DFT (LDA) gives Ag4Sr2Te3S (Amm2, #38) an electron effective mass of 0.09 m_e. DFT-HSE06 gives intermetallic Sr3Pd (Cmcm, #63) a density of states within about 0.4 eV of the Fermi level of 0.582 states/eV per atom. vdW-DF2 predicts that the intermetallic NbCo6Al5 (0 1 0) surface (Cmmm, #65) (18.3 Å thick layer) has a density of states within about 0.2 eV of the Fermi level of 0.590 states/eV per atom, a spin polarisation near the Fermi level of 19.15 % and a largest spin moment on one atom of 0.388 μB. DFT-r2SCAN predicts that intermetallic Sc5IrZn4 (P4/mmm, #123) has a volume of 18.1 Å³/atom. r2SCAN+SOC predicts that a mercury-on-gallium substitution (Hg_Ga) in intermetallic Mg2Cu3Ga (P63/mmc, #194) (1-in-6 replacement) (remark: doubtful: it includes the strain energy of another functional's geometry) has a substitution energy of 0.76 eV. DFT (LDA) predicts that the Al4GaP4As (1 0 0) surface (Imm2, #44) (7.8 Å thick layer) has a calculated smallest direct gap of 1.301 eV. DFT-r2SCAN gives the lead zirconium titanium oxide Pb3ZrTi2O9 (Pm, #6) a formation energy of -2.63 eV/atom. ωB97X gives Sn3HfSSe7 (P3m1, #156) a calculated widest gap near the Fermi level of 5.656 eV and a calculated gap between filled and empty levels of 5.656 eV.